- Sc6Pt2O (P21/c, no. 14): r2SCAN worst-axis ρ0λ 112 ×10⁻¹⁶ Ω m²
- C11H11F3O4 (C2, no. 5): r2SCAN+rVV10 conduction-band effective mass along b 1.6 mₑ, electron effective mass along the a axis 4.9 mₑ
- Cd5ZnBr12 (C2/m, no. 12): r2SCAN+rVV10 mean atomic volume 28 A^3/atom
- ZrRh4Sn3 (I4/mmm, no. 139): r2SCAN size of the spin moment per rhodium atom with spin-orbit interaction included 0.21 μB, spin contribution to the total magnetic moment with SOC 0.92 μB per formula unit